{"compound": "Pb2CdS3", "space_group": "Immm", "system": "+3% biaxial strain in the (001) plane", "method": "PET-MAD-S 1.6 (machine-learned potential)", "lowest optical phonon frequency at Γ (imaginary shown as negative) [cm^-1]": -69.44}
{"compound": "cubic Fr2AgGaF6", "space_group": "#225", "system": "biaxially strained by +1.5% in the (111) plane", "method": "PET-MAD-S 1.6 (machine-learned potential)", "lowest optical phonon frequency at Γ (imaginary shown as negative) [cm^-1]": 60.96}